Computed values

r²SCAN on HSE06 geometries predicts that Hf_Al–N_O in α-Al2O3 (R-3c) (charge +1, spin 1/2, about C1 symmetry, nucleus: O with 4 Al at 1.85 to 2.02 Å, 2.62 Å from the atom with the most spin) has an eQV_zz/h at the ¹⁷O nucleus of 2.18 MHz and an atomic spin population (Voronoi partitioning) of 0.049 electrons.
r²SCAN on HSE06 geometries predicts that Co_La in A-type La2O3 (charge 0, spin 2, about Cs symmetry, nucleus: O with 1 Co at 1.83 Å and 3 La at 2.54 to 2.61 Å, 1.83 Å from the atom with the most spin, mean of 2 alike) has an eQV_zz/h at the ¹⁷O nucleus of -1.96 MHz and an atomic spin population (Voronoi partitioning) of 0.297 electrons.
r²SCAN on HSE06 geometries gives Sr_Hf–Ti_Hf in m-HfO2 (charge -1, spin 1/2, about C1 symmetry, nucleus: O with 1 Ti at 1.86 Å, 1 Hf at 2.12 Å, 1 O at 2.12 Å and 1 Sr at 2.50 Å, 2.12 Å from the atom with the most spin) (remark: this charge is never the stable one) an eQV_zz/h at the ¹⁷O nucleus of -5.15 MHz and an atomic spin population (Voronoi partitioning) of 0.368 electrons.
r²SCAN on HSE06 geometries predicts that Ge_Y–H_i in bixbyite Y2O3 (charge +1, spin 1/2, on the Y site with 6 O at a mean 2.28 Å, about C1 symmetry, nucleus: O with 1 H at 0.98 Å and 3 Y at 2.25 to 2.38 Å, 3.07 Å from the atom with the most spin) (remark: this charge is never the stable one) has an eQV_zz/h at the ¹⁷O nucleus of -7.36 MHz and an atomic spin population (Voronoi partitioning) of 0.060 electrons.
r²SCAN on HSE06 geometries gives Ca on Zr's site in monoclinic ZrO2 (P21/c) (charge -1, spin 1/2, about C1 symmetry, nucleus: O with 3 Zr at 2.04 to 2.18 Å, 2.75 Å from the atom with the most spin) (remark: this charge is never the stable one) an eQV_zz/h at the ¹⁷O nucleus of -1.42 MHz and an atomic spin population (Voronoi partitioning) of 0.071 electrons.
DD-PBE0 on HSE06 geometries predicts that Al_Hf–W_Hf in ordered Hf0.5Zr0.5O2 (Pc) (polar orthorhombic phase, Hf and Zr in alternate (001) planes, charge -1, spin 1, about C1 symmetry, nucleus: O with 1 W at 2.09 Å, 2 Zr at 2.14 to 2.29 Å and 1 Hf at 2.25 Å, 2.09 Å from the atom with the most spin) (remark: the sign means little, as η is near 1) has an eQV_zz/h at the ¹⁷O nucleus of 1.52 MHz.